DFT results

With optB88-vdW//r2SCAN+rVV10, we obtain for the reaction [C5H9O2]* + MoCl5 → Cl* + [C5H9O2]MoCl4 at a full inhibitor layer of pivalic acid (bound by tBuCOOH + OH* → C5H9O2* + H2O; 2.8 per nm²), less one molecule per cell, on amorphous SiO2 with 4.1 OH per nm² (1.45 nm² cell) (remark: not checked against measurements; one patch of a glass that a learned potential made; the slab has a lower form) an energy of the adsorbed products relative to the separated reactants of -0.50 eV and a reaction energy including product desorption, relative to the separated reactants of 0.14 eV.
With HISS, we obtain for interstitial O in amorphous InGaZnO4 of low density (5.24 g/cm³) (at a site where it rests at charge 0 as a peroxide ion, with O bonded to Ga at 1.94 Å, Ga at 1.97 Å, and O bonded to Zn at 1.97 Å, In at 2.34 Å) (remark: a learned potential made the glass; not checked against measurements, and a related check on crystals missed; one site in one model; includes a lasting rearrangement of the glass) a (2-/0) CTL below the CBM of 1.28 eV and a (2-/0) CTL above the VBM of 2.25 eV.
With rev-vdW-DF2//r2SCAN+rVV10, we obtain for CF3 on the bare p(2×2)-reconstructed Si(100) surface with buckled dimers (non-dissociative adsorption, θ = 0.85 nm⁻²) (remark: the same calculation in r2SCAN+rVV10 missed its lab check; at best metastable, as a reacted form is lower in r2SCAN+rVV10) an adsorption energy, defined as E(adsorbate/surface) − E(surface) − E(free adsorbate) of -2.79 eV.
Calculations on the aqueous cleavage of the Si-O bond of Si(OH)-O at a corner of the cube Si8O12, whose other corners bear H (a cluster model of SiO2) by H3PO4 (plus 3 explicit H2O, etchant conc. 1 M, proceeding associatively) with PBE0-D3(BJ)/SMD//B3LYP-D4 (remark: this method missed its lab check) yield a ΔG‡(25 °C, largest rise from reactants or any earlier minimum) of 80.6 kJ/mol and a log10 of the Eyring rate constant per bond (s⁻¹) at 25 °C and 1 M etchant of -1.3.
Calculations on one impact of a neutral 35 eV Ar atom on bare Ru(0001) slab (incident along the normal, aimed at a point 0.1 Å from the middle of the widest gap between the top atoms, on a line that passes 1.46 Å from Ru at the top and 1.58 Å from Ru at the top, slab at 0 K, at the moment of the greatest force on the projectile) with PBEsol on r2SCAN geometries (remark: not checked against measurements; one trajectory, not a mean) yield a potential energy referenced to the undisturbed surface and a distant projectile of 17.35 eV.
With r2SCAN+rVV10 with PBEsol's Born charges and ε∞, we obtain for Ti-site-substituted SrTiO3 in the perovskite structure (1 Hf per 4 f.u.) ((111) film at -2% biaxial strain, space group P1, pseudocubic axes a ≤ b ≤ c, single domain at 0 K and fixed strain) (remark: this method missed its lab check; for one orientation of the dopants; the cell is polar, so this may be a frozen ferroelectric's response; omits the quantum motion that keeps real SrTiO3 non-polar) an average static dielectric constant of 190, a static εr perpendicular to the film surface of 256, a static dielectric constant along a of 263, a static relative permittivity along the b axis of 243 and an εc(0) of 65.2.
Calculations on gaseous AlF3(PMe3) (name: trifluoro(trimethylphosphine)aluminium) with B2GP-PLYP-D3(BJ)//ωB97X-D3(BJ) (remark: not checked against measurements; the ion is at best metastable) yield a VDE (anion optimizes to a loose complex of fragments) of 2.44 eV.
Calculations on a vacuum-separated HfO2 (-111) slab containing 6 cation layers and constructed from the monoclinic structure (space group P21/c) (2×1 in-plane supercell, unpassivated) with PBEsol on r2SCAN+rVV10 geometries (remark: not checked against measurements) yield a surface energy σ (mean of both faces) of 1.18 J m⁻², an energy with respect to the bulk monoclinic (P21/c) phase of 266.9 meV per cation and an absolute difference in E_vac between the top and bottom surfaces of 0.00 eV.
Calculations on the reaction [C4H10O3P]* + Ru(tmm)(CO)3 → [C4H10O3P]Ru(tmm)(CO)2* + CO (Ru(tmm)(CO)3 = tricarbonyl(trimethylenemethane)ruthenium) at a full inhibitor layer of butylphosphonic acid (bound by BuPO3H2 + OH* → PC4H10O3* + H2O; 5.4 per nm²) on a-Al2O3 (7.2 OH/nm²) (1.11 nm² supercell, gas pressure 10 Pa) with transition-state theory on HSE06-D3(BJ)//r2SCAN+rVV10 (remark: not checked against measurements; from a constrained structure, not a true saddle; one patch of a glass that a learned potential made; the final products' energy is unknown; the reference layer relaxed to a lower form; the slab has a lower form; with estimated vibrations) yield a log10 of the net rate per site in s⁻¹ at 150 °C, ignoring competing reactions of -42.5, a log10 of the net rate per site in s⁻¹ at 250 °C, ignoring competing reactions of -34.7 and a log10 of the net rate per site in s⁻¹ at 350 °C, ignoring competing reactions of -29.4.
With DFT (r2SCAN), we obtain for an ordered alloy with Ga on 1 of 6 Al sites in AlN (P63mc) (wurtzite structure, neutral Al5GaN6 cell of symmetry P31m, in shear on (10-10) along [-12-10], other stresses relaxed) a volumetric strain at a shear strain of 21% of -1.8 %, a volumetric strain at a shear strain of 24.5% of -2.8 %, a volumetric strain at a shear strain of 26.2% of -3.3 % and a volumetric strain at a shear strain of 28% of -4.0 %.
Calculations on MoOCl4 adsorbed on a full inhibitor layer of butanethiol (bound by BuSH → C4H9S* + ½ H2; 5.9 per nm²), less one molecule per cell, on bare Mo(110) (1.54 nm² cell) with r2SCAN+rVV10 (remark: not checked against measurements; the inhibitors move aside, over an unknown barrier) yield an adsorption energy for molecular (undissociated) adsorption, negative if favourable of -5.02 eV.
Calculations on barium on the silicon site in 4H-SiC (Wyckoff 2a site, 4-fold coordinated by C, mean neighbour distance 1.88 Å) with DFT (r2SCAN) yield a shortest Ba–C bond length, q = -2 of 2.41 Å and a displacement of Ba from the lattice site in charge state -2 of 0.09 Å.
With r2SCAN+rVV10, we obtain for the reaction Si-N + H2O → Si-OH + H-N of one molecule with one Si-N bond in amorphous SiBCN containing 8 atomic percent hydrogen (modeled as Si28B24N54C8H10) (at one 1.74 Å bond picked as typical, with the attacked Si bonded to 4 N, and the leaving N to 1 B and 2 Si at angles of 116° and 121° to the bond, in the product) (remark: the glass is a bond-switching model; other bonds change too; the attacked bond doesn't fully break) an interatomic distance from the attacked Si center to the leaving-group N of 1.96 Å, an interatomic distance from the attacked Si center to the O of the reacting molecule of 1.70 Å, a separation between the incoming molecule's O and the transferred H of 3.46 Å and a distance between the leaving-group nitrogen and the transferring hydrogen of 1.07 Å.
Calculations on an S atom (bonded to H and C, and to 2 W of the surface) of intact adsorbed PhSH on clean (110) surface of tungsten (adsorbate coverage of 0.88 per nm²) with PBEsol ΔSCF on r2SCAN+rVV10 geometries (remark: not checked against measurements; at best metastable, as a reacted form is lower) yield a core-level S 2p3/2 binding-energy shift (relative to S bonded to H and C in gaseous PhSH, after adding the adsorbate-free surface's work function) of -0.32 eV.